Within r²SCAN+rVV10, Bi2CuUS6 (#146) is found to have a hole mass (in the ab plane) of 2.6 m_e and a hole mass (along c) of 4.9 m_e.